Q: What does PBE0-D3(BJ)//ωB97X-D3(BJ) give for the gas-phase ion-pair formation e⁻ + AlCl(NMe3) → AlCl⁻ + NMe3⁺ + e⁻ (remark: not checked against measurements)?
A: The 0 K thermochemical limit for the reaction is 7.95 eV.

Task: estimate the ωB97M-V/SMD//B3LYP-D4 result for the aqueous cleavage of the Si-N bond of SiF-NH at a corner of the cage Si4(NH)6, whose other corners bear H (a cluster model of silicon nitride) by water (associative pathway in pure water, 3 extra explicit H2O) (remark: this method missed its lab check; the change with temperature is unreliable; ωB97M-V's Si-N barriers are far below those from measured etch rates).
Answer: Δ‡G at 80 °C (greatest increase from the reactants or any preceding local minimum) 86.7 kJ/mol, log10 of the reaction rate per bond in 1/s from the Eyring equation for pure water at 80 °C 0.0, Δ‡G at 160 °C (greatest increase from the reactants or any preceding local minimum) 101.5 kJ/mol and log10 of the reaction rate per bond in 1/s from the Eyring equation for pure water at 160 °C 0.7

Task: estimate the r²SCAN ΔSCF result for Ge on Zr's site next to interstitial F in monoclinic ZrO2 (P21/c) (charge -1, on the O site with 3 Zr at 2.05 to 2.16 Å, atom: O with 1 Ge at 1.83 Å and 3 Zr at 2.26 to 2.44 Å, 1.8 Å from the defect) (remark: such values missed their lab check).
Answer: O 1s core-level shift relative to the same site in the perfect crystal 0.55 eV, O 1s core-level binding energy shift relative to the average over O sites in the perfect crystal 0.77 eV, O 1s BE shift due to initial-state effects, relative to the same lattice site in the pristine bulk 0.49 eV and ΔE_B(O 1s) due to final-state effects (vs. the same site in the pristine host) 0.06 eV

Task: estimate the r²SCAN on r²SCAN+rVV10 geometries result for a Cl atom (in Cl3Si; bonded to Si; Cl-Si 1.98 Å; one of 2 alike) of reacted SiCl4 (split into Cl3Si (on F) and Cl (on Al)) on F/AlN(0001) at θ = 0.75 F per surface Al (θ = 1.00 nm⁻²) (remark: the slab has an unscreened polarization field; other products may be lower).
Answer: initial-state Bader charge of Cl (no core hole) -0.67 e, final-state Bader charge of Cl, including the core-hole charge 0.09 e, Bader electrons gained by the adsorbate upon core-hole creation (overestimates the charge transfer) 0.11 and difference between the highest and lowest initial-state Cl 2p3/2 shifts of like atoms 0.09 eV

Task: estimate the PBEsol ΔSCF on HSE06 geometries result for a Si atom (bonded to 4 O at 1.61 to 1.68 Å; 3.3 Å from the defect's centre; 0.6 Å into the amorphous SiO2 from the interface) at an O vacancy with added 2 H (charge +4; 0.9 Å into the amorphous SiO2 from the interface) in a stack of layer of (001)-oriented m-HfO2 with an amorphous SiO2 underlayer (remark: atoms' shifts narrowly missed their lab check; one small model of the interface; includes a wider rearrangement of the stack; atoms move off their sites; the passivant doesn't stay bonded at the defect; the defect has rebonded away from its first site; the frozen core made Si's shifts 12% too large in test molecules).
Answer: ΔE_B(Si 2p) relative to the same atom in the defect-free system 0.45 eV, initial-state Si 2p binding energy shift relative to the same atom in the defect-free structure 0.44 eV and final-state contribution to the Si 2p core-level shift relative to the same atom without the defect 0.01 eV

Q: What does ωB97M-V/SMD//B3LYP-D4 give for Si(CH3)3–NHSiH3 + H2O (aqueous Si–N cleavage assisted by H3PO4, SiCN cluster model) (3 additional explicit water molecules, 1 M etchant, direct pathway without adduct formation) (remark: this method missed its lab check)?
A: The ΔG_RC relative to isolated reactants (T = 25 °C) is 14.7 kJ/mol, the free energy of activation (ΔG‡) measured from the separate reactants for Si-N bond rupture accompanied by Si-O bond formation and hydrogen transfer at 25 °C is 47.9 kJ/mol and the ΔG(separated reactants → product complex) at 25 °C is -22.9 kJ/mol.

Task: estimate the LAK on r²SCAN geometries result for an O atom (bonded to 3 In; 3.19 Å from the defect) at an O vacancy holding one H (charge -1; as H on metal; the missing O was bonded to 2 In and 1 Ga; nearest metals In at 1.9 Å, In at 2.5 Å, Ga at 3.1 Å, Ga at 3.7 Å and Ga at 3.8 Å) in InGaZnO4 with an amorphous structure (remark: such values missed their lab check; a learned potential made the glass; it may ionize in a larger cell; metals trap two of the electrons, and in HSE06 such forms are almost never as stable as charge +1; the sign means little, as η is near 1).
Answer: ¹⁷O C_Q -4.66 MHz

Task: estimate the HSE06+rVV10 on r²SCAN+rVV10 geometries result for one Ni atom adsorbed on a freestanding 1H-MoS2 monolayer bearing one upper-surface V_S, at 6% biaxial tension (remark: the same calculation in r2SCAN+rVV10 missed its lab check).
Answer: E_b at the lowest-energy site, relative to the free atom (positive = bound) 3.38 eV, E_TS − E_free atom for penetration through the sheet -3.26 eV, energy of the lowest-energy site referenced to the adatom on the pristine sheet -0.80 eV and E_TS for penetration vs. adatom on the pristine sheet -0.67 eV

Q: What does r²SCAN give for an O atom (bonded to 2 In, 1 Ga and 1 Zn; 2.64 Å from the defect) at an O vacancy holding one H (charge -1; as H on metal; the missing O was bonded to 2 In and 1 Zn; nearest metals In at 1.6 Å, In at 2.1 Å, In at 2.2 Å, Zn at 2.6 Å and Zn at 3.1 Å) in amorphous In-Ga-Zn-O (In:Ga:Zn = 3:1:1) (remark: such values missed their lab check; a learned potential made the glass; it may ionize in a larger cell; metals trap two of the electrons, and in HSE06 such forms are almost never as stable as charge +1)?
A: The ¹⁷O C_Q is -0.71 MHz and the η (EFG) is 0.43.

Q: What does r²SCAN give for interstitial H near the interface of HfO2 on In-terminated InP(001) (0.1 Å into the amorphous HfO2 from interface 2, the lower cation-terminated (001) face of InP against HfO2, bonded to 1 O at charge +1, bonded to 1 O at charge -1) (remark: one site in one model; one charge is only metastable; the H stays a proton, with its electrons on the stack's own atoms; the same calculation in HSE06 missed its lab check)?
A: The +1/0 trap level above the InP valence band edge is 1.52 eV.

Task: estimate the PBE0-D3(BJ) result for the gas-phase reaction GaMe2(OEt) → GaMe(OEt) + Me (remark: not checked against measurements).
Answer: BDE at 298 K 303.6 kJ/mol and entropy of reaction at 298 K and 1 bar 162 J/(mol K)

Task: estimate the RPBE result for a regular Si-N bond near the interface of nitrided SiO2 on the polar faces of 4H-SiC (0.3 Å into the amorphous SiO2 from interface 1, the Si face, (0001), of 4H-SiC against nitrided SiO2, total charge 0, reaction: Si-N + H2 → Si-H + H-N) (remark: one path at one site in one model; more than one step, with one saddle converged; not checked against measurements).
Answer: forward barrier height 1.65 eV and activation energy for the reverse reaction, E_a,r 0.89 eV

Task: estimate the r²SCAN+rVV10 result for isolated Na atom on free-standing monolayer 1H-MoS2 stretched biaxially by 2%, with two closest-spaced S vacancies on opposite faces (remark: this method missed its lab check).
Answer: E_b at the lowest-energy site, relative to the free atom (positive = bound) 2.59 eV, E_TS − E_free atom for penetration through the sheet 2.21 eV, most favourable site energy per Na atom relative to bulk Na -1.46 eV, transition-state energy for passing through the sheet, relative to bulk Na 3.35 eV, energy of the lowest-energy site referenced to the adatom on the pristine sheet -0.77 eV and E_TS for penetration vs. adatom on the pristine sheet 4.04 eV

Q: What does r²SCAN+rVV10 give for a free-standing (111) film of 2 cation layers cut from monoclinic (P21/c) Hf0.5Zr0.5O2 (Hf and Zr in alternate planes, with 4 × (O replaced by 2 F) on each face per 49 Å² cell) (remark: not checked against measurements; it may have no barrier to the lower form; only metastable)?
A: The specific surface energy (mean of both faces, relative to the crystal and free HF and H2O at 0 K) is -0.77 J m-2, the relative energy (references: monoclinic P21/c bulk, free HF and free H2O, 0 K) is -587.0 meV per cation, the E(products) − E(reactants) per O replaced by 2 F when the clean slab reacts with HF and liberates H2O is -1.808 eV, the relative energy (vs. this slab's lowest-energy structure found) is 13 meV per cation, the abs(E_vac(top face) − E_vac(bottom face)) is 0.03 eV and the ionisation potential shift relative to the clean slab (measured from the bulk valence band maximum, averaged over the two faces) is 2.82 eV.

Q: What does LDA give for polar o-HfO2 co-doped on the cation sublattice with Gd (6.25%) and Ta (6.25%) (zero external stress, single Hf28Gd2Ta2O64 SQS cell, concerted ferroelectric switching by O migration across the cation layers via Pbcm) (remark: the same calculation in r2SCAN+rVV10 missed its lab check; real films switch at far lower fields)?
A: The intrinsic coercive field for forward switching, from the steepest slope of the energy path is 18.6 MV/cm and the E_c,int from the path's maximum slope, backward direction is 18.5 MV/cm.

Q: What does harmonic transition-state theory on RPBE//rev-vdW-DF2 give for MoOI4* → MoI4* + O* on the Si-terminated (10-11) surface of hexagonal MoSi2 (remark: the surface itself rearranges; the saddle has no imaginary mode on a rigid slab; further bonds break past the saddle)?
A: The log10 of the reverse reaction rate per site in s⁻¹ at unit coverages and 300 °C is 4.9.

Q: What does r²SCAN give for an In atom (bonded to 6 O; 3.92 Å from the defect) at interstitial H (charge -1; as H on metal; nearest metals Ga at 1.5 Å, Ga at 3.0 Å, In at 3.0 Å, Ga at 3.1 Å and Ga at 3.2 Å) in amorphous In-Ga oxide (In:Ga = 3:1) (remark: not checked against measurements; a learned potential made the glass; usually not the lowest form at this charge; without the cell's charged background, about 0.2 eV higher per unit of positive charge; with the core hole its sign may differ)?
A: The initial-state In 1s core-level binding energy shift relative to the In average in the defect-free film is -0.12 eV and the initial-state ΔBE(In 1s) vs. the same atom without the defect is -0.05 eV.

Task: estimate the DD-RSH-CAM result for interstitial Fe in zinc-blende AlP (F-43m) (remark: a lower state may be missing; this method missed its lab check on levels).
Answer: zero-phonon line (ZPL) for hole capture at q = +1 1.46 eV, structural relaxation energy after a defect of charge +1 captures a hole 0.25 eV, mean phonon energy E_ph for capture of a hole by the +1 charge state 43 meV, lower limit of the Huang-Rhys parameter for hole capture at q = +1 5.8, classical hole capture barrier from the configuration coordinate diagram (initial charge +1) 1.47 eV and luminescence band maximum for radiative capture of a hole by the defect with charge +1 1.21 eV

Q: What does CCSD(T)//ωB97X-D3(BJ) give for the gas-phase ion-pair formation e⁻ + GaFBr2 → GaFBr⁺ + Br⁻ + e⁻ (remark: not checked against measurements)?
A: The 0 K thermochemical limit for the reaction is 8.69 eV.

Task: estimate the r²SCAN+rVV10//rev-vdW-DF2 result for loss of one H atom from adsorbed CH3CH2CH2 to the surface, forming CH3CHCH2* and H*, on Al-terminated Al3Ta(110) (remark: the same calculation in rev-vdW-DF2 missed its lab check).
Answer: activation energy (E_a) relative to the adsorbed reactant state 1.15 eV

Q: What does r²SCAN give for the (Zr_Ti–V_Ti) defect complex in rock-salt NTi (most stable configuration on the diffusion path) (remark: not checked against measurements)?
A: The relaxation volume is 2.7 Å3.

Task: estimate the r²SCAN result for the substitutional-interstitial Si-O pair (Si on the Cu site) in Cu (Fm-3m, cubic) (cell with 108 lattice sites, defect–defect distance 4.02 Å, 1 bridging host atom, O 6-fold coordinated to Cu) (remark: not checked against measurements).
Answer: E_bind (> 0 attractive, < 0 repulsive) 0.015 eV

Q: What does HSE06 give for the Ti_Ga defect in wurtzite GaN (charge 0, spin 1/2, about Cs symmetry, nucleus: Ga with 4 N at 1.94 to 1.96 Å, 3.23 Å from the atom with the most spin, mean of 2 alike) (remark: the sign means little, as η is near 1)?
A: The ⁶⁹Ga nuclear quadrupole coupling eQV_zz/h is 2.93 MHz and the quadrupole asymmetry parameter is 0.99.

Task: estimate the scalar-relativistic r²SCAN result for an isolated neutral Si–V atom pair (lowest-energy state found, ratio of the interatomic potential to the unscreened nuclear repulsion) (remark: not checked against measurements).
Answer: screening function at an interatomic distance of 0.45 Å 0.0911, screening function at an interatomic distance of 0.5 Å 0.0752, screening function at an interatomic distance of 0.6 Å 0.0537 and screening function at an interatomic distance of 0.7 Å 0.0402

Task: estimate the B2GP-PLYP-D3(BJ)//ωB97X-D3(BJ) result for the gas-phase ion-pair formation e⁻ + PhCHO → Ph⁻ + HCO⁺ + e⁻ (parent molecule: benzaldehyde) (remark: not checked against measurements).
Answer: 0 K thermochemical limit for the reaction 11.32 eV

Task: estimate the HSE06 on r²SCAN+rVV10 geometries result for non-centrosymmetric orthorhombic ZrO2 (Pca2_1) with a cation-site Y fraction of 12.5%, a compensating O-site vacancy fraction of 3.12% and dopant clustering on adjacent sites (no applied stress, Zr28Y4O62 supercell, polarity inversion in 32 f.u. via the lowest-energy unconstrained route found) (remark: the polar phase is strongly distorted).
Answer: computed VBM–CBM gap (at the transition state) 5.01 eV

Task: estimate the PBE0-D3(BJ)//ωB97X-D3(BJ) result for the gas-phase silylation RuCl2(CO)3 + SiH4 → Ru(SiH3)Cl(CO)3 + HCl (remark: not checked against measurements).
Answer: ΔH_r(T = 298 K) -37.4 kJ/mol

Q: What does r²SCAN-D4//PBE0-D3(BJ) give for the gas-phase reaction Rh(Me-amd)(CO)2 → Rh(CO)2 + Me-amd (Me-amd: N,N'-dimethylacetamidinate) (remark: not checked against measurements)?
A: The ΔH_r(T = 298 K) is 368.1 kJ/mol.

Q: What does r²SCAN-D4//ωB97X-D3(BJ) give for the gas-phase dissociation V(OiPr)2 → V(OiPr) + OiPr (remark: not checked against measurements)?
A: The bond strength (BDE, 0 K) is 4.70 eV.

Task: estimate the optB88-vdW//rev-vdW-DF2 result for adsorbed CH3C(O)2CHC(CH3)O on Ru(10-11) (remark: the same calculation in rev-vdW-DF2 missed its lab check).
Answer: ΔE_f (vs. CH4(g), H2O(g), H2(g)) 3.14 eV

Q: What does PBE0-D3(BJ)//ωB97X-D3(BJ) give for the homogeneous gas reaction in which TiCl4 and Al(C2H5)3 swap ligands to yield Ti(C2H5)Cl3 and Al(C2H5)2Cl (remark: not checked against measurements)?
A: The ΔH_r(T = 298 K) is -32.4 kJ/mol.

Task: estimate the ωB97M-V without VV10//ωB97X-D3(BJ) result for gaseous Ag(NH3) (name: amminesilver).
Answer: dipole moment 4.33 D